DFT results

According to phonons alone in r²SCAN, at 300 K, SrNiAl4 (space group Pmma) has a mean free path of electrons at 300 K in r2SCAN, with any correction for spin-orbit coupling of 13.7 nm and a phonon-limited resistivity at 300 K of 25.40 μΩ cm. At the r²SCAN+U level, Li3UO4 (lithium uranium oxide) (space group I4/mmm) shows a shear modulus of 69 GPa and a Young's modulus of 170 GPa. According to r²SCAN+U, with HSE06's ε∞, Zn2Fe3CrO8 (zinc iron chromium oxide) (space group R-3m) has a static dielectric constant of 13. At the DFT (r2SCAN) level, In2AlP3 (indium aluminum phosphide) (space group I-4m2) shows a mean electron effective mass of 0.17 electron masses. According to r²SCAN, with independent particles, YZrN2 (yttrium zirconium nitride) (space group R-3m) has a film's extinction coefficient k at 193 nm of 1.25, a film's refractive index n at 193 nm of 2.65 and a thickness for an optical density of 3 at 193 nm of 82 nm. At the DFT (r2SCAN) level, Li3MoO4 (space group Pmmn) shows a free path beyond which half of the heat is carried at 300 K by the Boltzmann equation in r2SCAN of 40.5 nm and a share of the heat-carrying phonons' scattering that is by four-phonon collisions at 300 K by the Boltzmann equation in r2SCAN of 6.4 %. At the DFT (r2SCAN) level, GdPd (space group Cmcm) shows a shear modulus of 23 GPa and a Young's modulus of 64 GPa. At the DFT (r2SCAN) level, the (100) face of Cd2GeP4Sn (space group I-4) shows a surface energy of 0.8 J/m².